Bi_5 on clean GaAs(110), lowest heaped or upright form | r²SCAN+rVV10 | r<sub>min</sub>(Bi-Bi) within the cluster 2.98 Å | shortest distance to a surface As atom 2.68 Å | Q<sub>Bader</sub> of the cluster 0.40 e | Hirshfeld-partitioned net spin moment on the supported cluster 0.7 μ_B | E<sub>adh</sub> (vs. isolated cluster at its as-adsorbed geometry, positive if bound) 5.36 eV
surface-hydroxylated m-HfO<sub>2</sub>(-111) (2.3 OH_t and 2.3 OH_br per nm²), O atom (in C4H13N2OZr; bonded to H and Zr) of the adsorbed product of the step O-Zr(NMe2)3* + H2O → O-Zr(NMe2)2(OH)* + HNMe2 (earlier: Zr(NMe2)4 binds at O-H and loses NMe2 as HNMe2), coverage 0.76 per nm² | r²SCAN ΔSCF on r²SCAN+rVV10 geometries (remark: not checked against measurements; the product may have lower forms) | O 1s CLS relative to O coordinated to 2 H in an isolated H<sub>2</sub>O molecule -3.27 eV | initial-state contribution to the O 1s core-level shift relative to O bonded to 2 H in gas-phase H<sub>2</sub>O -0.19 eV | final-state contribution to the O 1s core-level shift relative to O bonded to 2 H in gas-phase H<sub>2</sub>O -3.08 eV
HfO<sub>2</sub>:Ca (Pca2₁, 6.25% cation-site substitution, 3.12% of O sites vacant for charge balance), clamped to the polar phase's (111) plane at -2% biaxial strain, in its own lowest orientation, one quasi-random Hf30Ca2O62 cell | r²SCAN+rVV10 | cell volume normalised by the number of cation sites 32.73 Å^3 | mean biaxial stress (tension positive) -7.9 GPa
HCOOH* dissociation to HCOO* + H* on CO/Ir(211) with 9.1 CO species/nm², 1.09 nm² cell | RPBE//rev-vdW-DF2 (remark: not checked against measurements) | reaction energy relative to isolated adsorbed species, without coadsorbate interactions -0.20 eV